First-principles data

Crystal; Symmetry; Method; Result; measured
chalcopyrite-type ZnGeP2; -; hybrid DFT (HSE06); calculated minimum vertical gap between the valence and conduction bands 2.02 eV; smallest direct gap 2.37 eV (chalcopyrite, 298 K)
RbAuP; C2/m; r2SCAN+rVV10; total (electronic + ionic) dielectric constant 10.9; -
Li2CeN2; #164; r2SCAN+rVV10; atomic volume 11.9 Å^3/atom; -
Ti2Rh; #139; r2SCAN, from the optical spectrum; free-carrier plasma frequency ωp 3.99 eV; -
RbAuF6; R-3; DD-r2SCANH with spin-orbit coupling; difference between the lowest direct and fundamental band gaps (E_dir − Eg) in DD-r2SCANH 0.02 eV; -
KSnP; #160; r2SCAN+rVV10; magnetic moment 0.00 μB per atom; -
Li4Ba3Sb4; #71; r2SCAN+rVV10; magnetic moment 0.00 μB per atom; -
NaBaBN2; #39; DFT (r2SCAN); "density 3.82 g/cm3; cohesion energy 4.80 eV atom⁻¹"; -
NaGaO2; Pna21; DFT (r2SCAN); total (electronic + ionic) dielectric constant 6.2; -
Tl2MgHfS4; #121; r2SCAN+rVV10; "electron density-of-states effective mass 0.38 m_0; lightest principal electron mass 0.20 m_0; electron effective mass in the heaviest direction 0.56 m_0; interband spacing to the next-higher band at the electron band edge 1.24 eV; hole DOS mass 1.15 m_0; smallest principal effective mass of holes 0.62 m_0"; -
roquesite (CuInS2); -; r2SCAN, of the electrons alone, at long wavelengths; "refractive index 3.035; n_max − n_min 0.045"; refractive index 2.6 (chalcopyrite), size of the birefringence 0.0082 (ne < no)
RbAgTe; #129; r2SCAN+rVV10; atomic volume 32.1 Å^3/atom; -